Calculated properties

Q: What does optB86b-vdW give for WVS3Se (No. 156) (remark: doubtful: it includes the strain energy of another functional's geometry)?
A: The enthalpy of formation is -0.9 eV atom⁻¹.